When InCr₂S₄ [#227] is calculated with DFT-r2SCAN, the intensity reflection coefficient at 450 nm is 28 %, the intensity reflection coefficient at 550 nm is 24 %, the intensity reflection coefficient at 633 nm is 21 % and the intensity reflection coefficient at 650 nm is 21 %.
When MnPd₉Pt₂ [#123] is calculated with DFT-r2SCAN, the modulus of the Mn atomic spin moment with SO coupling is 4.18 μB, the modulus of the Pt atomic spin moment with SO coupling is 0.22 μB and the total spin magnetization with SOC is 6.92 μB per formula unit.
When HfMn₆Ga₂Sn₄ [#191] is calculated with DFT-r2SCAN, the worst-axis resistivity scaling figure of merit ρ0 × λ is 26.3 ×10⁻¹⁶ Ω m² and the transport spin polarization is 43 %.
When NbPN₃ [#38] is calculated with DFT-r2SCAN, the elastic tensor component C44 is 38.2 GPa, the elastic tensor component C55 is 63.9 GPa and the elastic tensor component C66 is 99.7 GPa.
We ran DFT-r2SCAN on Ta₂AlC [#160] and found that its elastic tensor component C11 is 364 GPa, its elastic tensor component C12 is 134 GPa, its elastic tensor component C13 is 129 GPa, its elastic tensor component C33 is 353 GPa, its elastic tensor component C44 is 152 GPa and its elastic tensor component C14 is -27.6 GPa.
When Eu₄As₂O [#139] is calculated with r2SCAN+rVV10, the real dielectric function ε1(633 nm) is 6.6 and the imaginary part of the dielectric function at 633 nm is 4.1.
We ran DFT-r2SCAN on Sc₆Sb₃TeSe₂ [#12] and found that its DOS at EF with SOC is 0.49 per eV per atom.
We ran r2SCAN shifted to the HSE06 gap on Ca₂OBrF [#12] and found that its refractive index n (λ → ∞) is 1.72, its high-frequency dielectric constant ε∞ is 2.96, its index of refraction n for 589 nm light is 1.75, its long-wavelength birefringence is 0.052, its Δn(589 nm) is 0.054 and its Abbe number Vd is 41.